(101) surface of α-cristobalite SiO<sub>2</sub> with 4.9 Q³ silanols/nm², band of the bend of OH bonded to Si (mixed with the motion of the slab's own bonds; the higher in wavenumber of 2 such; one mode per cell) at the reacting site before the step O-H* + Si(nPr)Cl3 → O-Si(nPr)Cl2* + HCl, 1.6 nm² cell by GGA-PBEsol (remark: not checked against measurements) -> infrared intensity (per cell, field normal to the surface) 13 km/mol
clean Si(001)-2×1, band of the Si-H stretch of SiH bonded to three Si (one mode per cell) at the reacting site after the step SiH2Cl2(g) → SiHCl2* + H* (at the two atoms of one dimer (bare Si and bare Si)), 2.4 nm² cell by rev-vdW-DF2 (remark: not checked against measurements; the product may have lower forms) -> infrared intensity (per cell, field normal to the surface) 9.1 km/mol